DFT results

| Compound | Symmetry | Theory | Result |
|---|---|---|---|
| Ba2PoO4 | I4/mmm | DFT-r2SCAN | hole mass (in the ab plane) 0.091 m_e |
| Fr2AgCoF6 | Immm | r²SCAN+U | hole mass (along c) 1.5 m_e; hole mass (along a) 10 m_e; hole mass (along b) 10 m_e |
| CaPH | P21/m | DFT-r2SCAN | hole mass (along [10−1]) 0.44 m_e; hole mass (along b) 0.44 m_e; hole mass (at 22° from [101]) 0.52 m_e |
| C12H18N4Se2 | C2/c | r²SCAN+rVV10 | hole mass (at 19° from c) 1.4 m_e; hole mass (at 19° from the normal to the bc plane) 3.0 m_e; hole mass (along b) 4.1 m_e |